r2SCAN-D4 gives Be zeolitic imidazolate framework (position 2: H, positions 4 and 5: Cl) a largest cavity diameter of 7.27 Å.